DFT results

rock-salt scandium nitride(0 0 1) surface [Fm-3m] (6.8 Å film) was studied in DFT-LDA, where its electron affinity equals 3.87 eV.
BiSb3 [R3m] was studied in PET-MAD-S 1.6 (machine-learned potential) (remark: doubtful: it relaxed to a cell whose proportions differ from the given one's by over 8%), where its atomic volume equals 33.2 Å³/atom.
O substituting for N in Re2N [P63/mmc] (1 in 8) was studied in GGA-PBE, where its density of states within about 0.4 eV of the Fermi energy equals 0.372 states/eV per atom.
CuAu-ordered Ga2SbAs [P-4m2] was studied in PBE0 (remark: doubtful: it includes the strain energy of another functional's geometry), where its ΔE_mix vs. F-43m GaSb and F-43m GaAs equals 33.57 meV atom⁻¹.
Within GGA-PBE, TaNbC2 [P-6] (remark: doubtful: the cell's symmetry or starting geometry may have kept it from a lower structure) is found to have a density of states within about 0.4 eV of the Fermi energy of 0.586 states/eV per atom.
Within r²SCAN, Bi2Sb2SeSTe4 [Cm] is found to have an enthalpy of formation of -0.24 eV/atom.
Within GGA-PBE, InAl3(1 1 0) surface [Pmmm] (4.8 Å film) is found to have a nearest-neighbor distance averaged over all atoms of 2.912 Å, a film thickness t from the outermost nuclear positions of 2.810 Å and a shortest interatomic distance of 2.845 Å.
Within GGA-PBE, Ag replacing Ir in IrRh2 [P-3m1] (under -1.6% of biaxial strain in the (0001) plane ({111} on the underlying cubic axes), 25% Ag) is found to have a unit-cell edge length a of 2.675 Å, a c-axis length of 6.770 Å, an average distance from the impurity site to the 12 nearest atoms of 2.725 Å and a change in average atomic volume of 0.801 %.